Computed values

[transition-state theory on HSE06-D3(BJ)//r2SCAN+rVV10] NH2/NH-terminated amorphous Si3N4 (4.3 NH2/nm², 4.3 NH/nm²), reaction [C6H5S]* + HfCp(NMe2)3 → NMe2* + [C6H5S]Hf(C5H5)(NMe2)2 (HfCp(NMe2)3 = (cyclopentadienyl)tris(dimethylamido)hafnium) at a full inhibitor layer of benzenethiol (bound by PhSH + NH2* → C6H5S* + NH3; 3.4 per nm²), supercell area 1.16 nm², p_gas = 10 Pa (remark: not checked against measurements; from a constrained structure, not a true saddle; its edge-sharing tetrahedra may be unusually reactive; one patch of a glass that a learned potential made; the final products' energy is unknown; the slab has a lower form; with estimated vibrations): log10 of the net rate per site in s⁻¹, ignoring competing reactions (150 °C) = -65.2, log10 of the net rate per site in s⁻¹, ignoring competing reactions (250 °C) = -53.5, log10 of the net rate per site in s⁻¹, ignoring competing reactions (350 °C) = -45.6
[transition-state theory on ωB97M-V//r2SCAN+rVV10] dried non-crystalline SiO2 featuring exposed, strained Si sites and free OH groups at an areal density of 1.4 nm⁻², reaction PH3 → PH2* + H* (opening one of the surface's Si-O bonds), supercell area 1.45 nm², p_gas = 10 Pa (remark: r2SCAN+rVV10 missed its lab check on sticking probabilities; one patch of a glass that a learned potential made; the product can fall back, so it assumes a further step that takes 1 s; the slab has a lower form; with estimated vibrations): log10 of the net rate per site in s⁻¹, ignoring competing reactions (150 °C) = -6.8, log10 of the net rate per site in s⁻¹, ignoring competing reactions (250 °C) = -5.7, log10 of the net rate per site in s⁻¹, ignoring competing reactions (350 °C) = -6.1, log10 of the net rate per site in s⁻¹, ignoring competing reactions (450 °C) = -6.8
[transition-state theory on r2SCAN+rVV10] bare Ru(0001) slab, reaction Ru(EtCp)2 → C14H17Ru* + H* (by C-H scission; Ru(EtCp)2 = bis(ethylcyclopentadienyl)ruthenium) at a full inhibitor layer of hexafluoroacetylacetone (enol) (bound by Hhfac → C5HO2F6* + ½ H2; 2.5 per nm²), supercell area 1.57 nm², p_gas = 10 Pa (remark: not checked against measurements; assumes that the H is carried off; the inhibitors move aside, over an unknown barrier; with estimated vibrations): log10 of the net rate per site in s⁻¹, ignoring competing reactions (150 °C) = -1.2, log10 of the net rate per site in s⁻¹, ignoring competing reactions (250 °C) = -1.3, log10 of the net rate per site in s⁻¹, ignoring competing reactions (350 °C) = -1.3
[transition-state theory on HSE06-D3(BJ)//r2SCAN+rVV10] amorphous Al2O3 with 7.2 OH per nm², reaction [C4H4N]* + MoCl5 → Cl* + [C4H4N]MoCl4 at a full inhibitor layer of pyrrole (bound by pyrrole + OH* → C4H4N* + H2O; 2.7 per nm²), 1.11 nm² cell, gas at 10 Pa (remark: not checked against measurements; from a constrained structure, not a true saddle; its electronic state is in doubt; one patch of a glass that a learned potential made; the slab has a lower form; with estimated vibrations): log10 of the net rate per site in s⁻¹, ignoring competing reactions (250 °C) = -8.2, log10 of the net rate per site in s⁻¹, ignoring competing reactions (400 °C) = -6.5, log10 of the net rate per site in s⁻¹, ignoring competing reactions (550 °C) = -5.7